Simulation summary

Ag3NiAl4 (space group P4/mmm) was studied in optB86b-vdW, where its density of states within about 0.2 eV of the Fermi level equals 0.328 states/eV per atom. Within HSE12s+SOC, Hf2TiTe6 (space group P-3m1) (+2% biaxial strain in the (0001) plane, other dimensions held) is found to have a density of states within about 0.2 eV of the Fermi level of 0.195 states/eV per atom. HfPdCu (space group I4mm) was studied in GGA-PBEsol, where its density of states within about 0.2 eV of the Fermi level equals 0.397 states/eV per atom, its mean Fermi velocity equals 4.937 10⁵ m/s, its shear modulus (Hill average) equals 62.12 GPa, its Young's modulus (Hill average) equals 165.9 GPa, its elastic constant C11 equals 203.6 GPa and its elastic constant C12 equals 159.3 GPa. Within HSE, V2Fe (space group P-3m1) (at 2.5 GPa) is found to have a density of states within about 0.2 eV of the Fermi level of 0.253 states/eV per atom. NbVW2 (space group F-43m) was studied in r²SCAN, where its density of states within about 0.2 eV of the Fermi level equals 0.798 states/eV per atom, its mean Fermi velocity equals 5.789 10⁵ m/s, its Drude plasma energy (mean over directions) equals 7.471 eV and its resistivity times mean free path, ρλ (mean over directions) equals 6.329 10⁻¹⁶ Ω m². Ti3C2 (space group P-3m1) (on the lattice of Zr3C2) was studied in HSE (remark: doubtful: a control may not isolate what it is meant to, or may not be quite as described), where its density of states within about 0.2 eV of the Fermi level equals 0.421 states/eV per atom. Within r²SCAN, BaSrFe2O6 (space group Fm-3m) is found to have a density of states within about 0.2 eV of the Fermi level of 0.140 states/eV per atom, a spin polarisation near the Fermi level of 41.97 % and a largest spin moment on one atom of 3.430 μB. Y3Au2Ga (space group P4/mmm) was studied in mBEEF, where its density of states within about 0.2 eV of the Fermi level equals 0.527 states/eV per atom. MgNiIn (space group I4mm) was studied in HSE, where its density of states within about 0.2 eV of the Fermi level equals 0.294 states/eV per atom and its mean Fermi velocity equals 8.462 10⁵ m/s. BaRhSnGe2 (space group I4mm) (on the lattice of BaNiSnGe2) was studied in LDA, where its density of states within about 0.2 eV of the Fermi level equals 0.359 states/eV per atom. Within rev-vdW-DF2, SnSTe (space group C2/m) is found to have a density of states within about 0.2 eV of the Fermi level of 0.269 states/eV per atom. Ag3Al5 (space group Pmm2) was studied in MS-B86bl, where its density of states within about 0.2 eV of the Fermi level equals 0.290 states/eV per atom. Within AM05, Ba2Mg3Ge (space group R-3m) is found to have a density of states within about 0.2 eV of the Fermi level of 0.713 states/eV per atom. NbTi2C2N (space group P3m1) was studied in vdW-DF3-opt2, where its density of states within about 0.2 eV of the Fermi level equals 0.344 states/eV per atom. Within AM05, Co2PtNiAl2 (space group P4mm) is found to have a density of states within about 0.2 eV of the Fermi level of 0.804 states/eV per atom, a spin polarisation near the Fermi level of -42.10 % and a largest spin moment on one atom of 1.429 μB. Within HSE, TiO (space group P-62m) (-1.6% biaxial strain in the (10-10) plane) is found to have a density of states within about 0.2 eV of the Fermi level of 0.061 states/eV per atom, an energy relative to the unstrained cell of 8.300 meV/atom and a mean in-plane stress, positive in tension of -8.364 GPa.